rhombohedral Ba3P2S8 (barium tetrathiophosphate) in #166 by r2SCAN+D3(BJ)-ATM => lowest optical phonon at the zone centre (negative if imaginary) -31.32 cm⁻¹, mean electronic relative permittivity 5.079, long-wavelength refractive index (mean over directions) 2.254, birefringence (extraordinary less ordinary index) -0.072
tetragonal Ca3Sc2Os in #123 by SevenNet-0 (machine-learned potential) => formation energy -0.07 eV per atom
rhombohedral Zn6PbS6Se in #160 by PBEsol (remark: without LO-TO splitting) => highest zone-center phonon frequency 344 cm⁻¹
FeB-type hafnium monosilicide, at 5 GPa by r2SCAN => density of states within about 0.2 eV of the Fermi level 0.200 states/eV per atom
rhombohedral Sn2AsTe in #166 by r2SCAN (remark: doubtful) => mean Fermi velocity 7.070 10⁵ m/s
GaCl2Br in C2/m by PET-OMAD-S+D3(BJ) (machine-learned potential) => volume 28.1 Å³ per atom
tetragonal Ba2TlVO6 in #87 by SevenNet-0 (machine-learned potential) => volume 14.6 Å³ per atom
tetragonal PbNi2Sn2O7 in #139 by r2SCAN (remark: not the ground state) => formation energy -1.43 eV per atom